Computed values

crystal, space group, system, functional, remark, result
MoTaS4, "P-6m2, #187", -, r²SCAN-L, -, D(E) averaged from about 0.2 eV below to about 0.2 eV above EF 0.412 states/eV per atom
PbZn4Te5, "R-3m, #166", -, GGA-PBEsol, doubtful, D(E) averaged from about 0.2 eV below to about 0.2 eV above EF 0.307 states/eV per atom
La5P4S, "Immm, #71", -, HSE, -, D(E) averaged from about 0.2 eV below to about 0.2 eV above EF 0.191 states/eV per atom
GaS, "P63/mmc, #194", started as wurtzite, GGA-PBEsol, doubtful, D(E) averaged from about 0.2 eV below to about 0.2 eV above EF 0.397 states/eV per atom; E − E(Pnnm) 233.8 meV per atom
PtPdSi2, "Pmc21, #26", -, r²SCAN, -, D(E) averaged from about 0.2 eV below to about 0.2 eV above EF 0.234 states/eV per atom
rock-salt HfN, "Fm-3m, #225", -, LDA, -, D(E) averaged from about 0.2 eV below to about 0.2 eV above EF 0.302 states/eV per atom; average electron speed at the Fermi level 11.01 10⁵ m/s
Zr2InN, "P63/mmc, #194", -0.8% biaxial strain in the (0001) plane, r²SCAN, -, D(E) averaged from about 0.2 eV below to about 0.2 eV above EF 0.396 states/eV per atom; strain-induced change in total energy 1.705 meV per atom; mean biaxial stress (tension positive) -2.008 GPa
Sc4Pt3Zn, "P4/mmm, #123", -1.6% biaxial strain in the (001) plane, GGA-PBEsol, -, D(E) averaged from about 0.2 eV below to about 0.2 eV above EF 0.658 states/eV per atom; mean biaxial stress (tension positive) -3.035 GPa
WCrPd4, "P4/mmm, #123", -, r²SCAN, not the ground state; doubtful, D(E) averaged from about 0.2 eV below to about 0.2 eV above EF 0.916 states/eV per atom
PbHgSe2, "Amm2, #38", at 4 GPa, r²SCAN, -, D(E) averaged from about 0.2 eV below to about 0.2 eV above EF 0.236 states/eV per atom; average electron speed at the Fermi level 5.121 10⁵ m/s
Bi2Te3-type In2Te3, R-3m, -, HISS+SOC, -, D(E) averaged from about 0.2 eV below to about 0.2 eV above EF 0.180 states/eV per atom
WSe2, "R-3m, #166", -, GFN1-xTB (tight binding), -, D(E) averaged from about 0.2 eV below to about 0.2 eV above EF 0.249 states/eV per atom
Ti3SiO, "Cmcm, #63", -, r²SCAN, -, D(E) averaged from about 0.2 eV below to about 0.2 eV above EF 0.400 states/eV per atom
NiCuAl2, Imm2, +1% biaxial strain in the (001) plane, AM05, -, D(E) averaged from about 0.2 eV below to about 0.2 eV above EF 0.395 states/eV per atom; average electron speed at the Fermi level 6.462 10⁵ m/s
SnSb3, R-3m, -, HSE, -, D(E) averaged from about 0.2 eV below to about 0.2 eV above EF 0.263 states/eV per atom
TaMoS2Se2, -, "sheet, +2% uniaxial strain along a shortest lattice vector", BEEF-vdW, -, D(E) averaged from about 0.2 eV below to about 0.2 eV above EF 0.536 states/eV per atom; strain-induced change in total energy 4.004 meV per atom; uniaxial stress (tension positive) 1.928 N/m
SrPd5Ge2, "Immm, #71", at 12 GPa, TASK, -, D(E) averaged from about 0.2 eV below to about 0.2 eV above EF 0.343 states/eV per atom
TaAu3, "Pmmn, #59", -, HSE, -, D(E) averaged from about 0.2 eV below to about 0.2 eV above EF 0.242 states/eV per atom
orthorhombic Ag3Sn, -, -, OFR2, -, D(E) averaged from about 0.2 eV below to about 0.2 eV above EF 0.286 states/eV per atom
PbCrF6, "I4/m, #87", -, GGA-PBEsol, -, D(E) averaged from about 0.2 eV below to about 0.2 eV above EF 0.963 states/eV per atom; near-EF spin polarization 100 %; highest spin moment of any atom 1.700 μ_B
Rb4PtAs2, "R-3m, #166", at 6 GPa, rSCAN, -, D(E) averaged from about 0.2 eV below to about 0.2 eV above EF 0.877 states/eV per atom
Pd5PbP, P4/mmm, -, WC, -, D(E) averaged from about 0.2 eV below to about 0.2 eV above EF 0.406 states/eV per atom
AuCu2Ag, I-4m2, -, HSE, -, D(E) averaged from about 0.2 eV below to about 0.2 eV above EF 0.221 states/eV per atom; average electron speed at the Fermi level 14.22 10⁵ m/s
Sb6TeSe3, "Pm, #6", +1.2% biaxial strain in the (100) plane, WC, -, D(E) averaged from about 0.2 eV below to about 0.2 eV above EF 0.431 states/eV per atom
WPt7, "Fm-3m, #225", -, HSE, doubtful, D(E) averaged from about 0.2 eV below to about 0.2 eV above EF 0.711 states/eV per atom
NbW7, P4/mmm, -, HISS+SOC, -, D(E) averaged from about 0.2 eV below to about 0.2 eV above EF 0.217 states/eV per atom
CoInNi4, "Pm, #6", -, r²SCAN, -, D(E) averaged from about 0.2 eV below to about 0.2 eV above EF 0.918 states/eV per atom; near-EF spin polarization -61.87 %; highest spin moment of any atom 1.942 μ_B
V2Nb2Ge3, R-3m, -, GGA-PBEsol, -, D(E) averaged from about 0.2 eV below to about 0.2 eV above EF 0.740 states/eV per atom
Ge7C, Pmm2, +1% biaxial strain in the (010) plane, GFN1-xTB (tight binding), -, D(E) averaged from about 0.2 eV below to about 0.2 eV above EF 0.065 states/eV per atom; strain-induced change in total energy 1.760 meV per atom; mean biaxial stress (tension positive) 1.312 GPa
BaMgAu, P-62m, "+3% uniaxial strain along [11-20], other dimensions held", r²SCAN, "doubtful: the cells may differ in a second way, such as a distortion that only some of them made, so their differences needn't come from the stated change", D(E) averaged from about 0.2 eV below to about 0.2 eV above EF 0.697 states/eV per atom
Ir3NiGe4, "Pm, #6", -, r²SCAN, -, D(E) averaged from about 0.2 eV below to about 0.2 eV above EF 0.334 states/eV per atom
WTi2, "P-1, #2", -, GGA-PBEsol, -, D(E) averaged from about 0.2 eV below to about 0.2 eV above EF 1.312 states/eV per atom